Computed values

[PBEsol] Be1 Pb2 Sn3 Te6 in C2/m: ΔEf = -0.21 eV/atom
[r2SCAN] Ag1 Hg1 P1 Te4 in Pc: ΔEf = -0.02 eV/atom
[PBEsol] Ge5 S1 Se3 Te1 in R3m: ΔEf = -0.21 eV/atom
[optB88-vdW] Pb5 S5 Sn1 Te1 in P3m1 (remark: doubtful: it includes the strain energy of another functional's geometry): ΔEf = -0.57 eV/atom